| Crystal | Symmetry | Method | Remark | Energy of mixing ΔE_mix (reference states: InGa3As4 and InAl3As4, both in space group Amm2) [meV per atom] |
|---|---|---|---|---|
| In2Al3Ga3As8 | C2 | SCAN | doubtful: it includes the strain energy of another functional's geometry | 2.508 |
| In2AlGa5As8 | Cm | AM05 | doubtful: it includes the strain energy of another functional's geometry | 1.062 |